TiNb2AlC2 (space group P63/mmc), strained +2.25% in shear between [1-100] and [0001] by r²SCAN => average distance from each atom to its closest neighbor 2.265 Å, minimum first-shell distance around Nb 2.142 Å, distance from Nb to its farthest first-shell neighbor 2.172 Å
Ag5Ge (space group Amm2), same cell size and shape as Ag5Si by r²SCAN => average distance from each atom to its closest neighbor 2.854 Å, mean bond length between the Ge site and its 12 nearest neighbours 2.881 Å
Sc3PtAu2 (space group P4/mmm), same cell size and shape as Sc3PtNi2 by r²SCAN => average distance from each atom to its closest neighbor 2.757 Å, mean bond length between the Au site and its 8 nearest neighbours 2.788 Å
LaRuGe3 (space group I4mm), same cell size and shape as LaFeGe3 by r²SCAN => average distance from each atom to its closest neighbor 2.532 Å, mean bond length between the Ru site and its 5 nearest neighbours 2.391 Å
TaSn2S2Se4 (space group C2/m), strained +0.75% in shear between [010] and [100] by r2SCAN+D3(BJ) => average distance from each atom to its closest neighbor 2.577 Å, minimum first-shell distance around S 2.558 Å, distance from S to its farthest first-shell neighbor 2.610 Å
MnPdP (space group P-62m), UUD spin structure by PBEsol => average distance from each atom to its closest neighbor 2.368 Å
Sr2Pt4AgAs3 (space group P-4m2), on the lattice of Sr2Pt4AgSb3 by r²SCAN => average distance from each atom to its closest neighbor 2.793 Å, mean radius of the first coordination shell around the arsenic site 2.660 Å
indium(III) telluride (In2Te3) (space group Cmc21), (001) in-plane biaxial strain of +1%, no out-of-plane cell relaxation by HSE06+D3 => average distance from each atom to its closest neighbor 2.811 Å, minimum first-shell distance around Te 2.749 Å, distance from Te to its farthest first-shell neighbor 3.083 Å
InGaAl2Sb4 (space group P222), strained +1.12% in shear between [010] and [100] by r²SCAN => average distance from each atom to its closest neighbor 2.832 Å, minimum first-shell distance around Al 2.775 Å, distance from Al to its farthest first-shell neighbor 3.186 Å
Ni2PtSi (space group Pmc21), same cell size and shape as Ni2GeSi by r²SCAN (remark: doubtful: a control may not isolate what it is meant to, or may not be quite as described) => average distance from each atom to its closest neighbor 2.325 Å, mean bond length between the Pt site and its 6 nearest neighbours 2.572 Å
TaC2 (space group P6/mmm), on the lattice of TaB2 by r²SCAN => average distance from each atom to its closest neighbor 2.002 Å, mean bond length between the C site and its 3 nearest neighbours 1.786 Å
rubidium tribromide (RbBr3) (space group R-3m), same cell size and shape as KBr3 by HSE06 => average distance from each atom to its closest neighbor 2.733 Å, mean bond length between the Rb site and its 6 nearest neighbours 3.378 Å